Simulation summary

We ran MS0 on MgZn2S3 (I-4m2) and found that its V/N is 21 A^3/atom.

When orthorhombic ScMoN₃ (#40) is calculated with rMS-RPBEl, the V/N is 13 A^3/atom.